{"formula": "AuAgK2Te2", "sg": "P-6m2", "xc": "r2SCAN+D3(BJ)-ATM", "formation energy [eV per atom]": -0.76}
{"formula": "Ru4Fe5Si3", "sg": "Imm2", "xc": "optPBE-vdW", "remark": "doubtful: it includes the strain energy of another functional's geometry", "formation energy [eV per atom]": -0.26}
{"formula": "ScAgSe2", "sg": "P42/m", "xc": "r2SCAN meta-GGA", "formation energy [eV per atom]": -1.06}
{"formula": "Au2GeS3", "sg": "Imm2", "xc": "MS-PBEl", "remark": "doubtful: it relaxed to a cell whose proportions differ from the given one's by over 8%", "formation energy [eV per atom]": 0.06}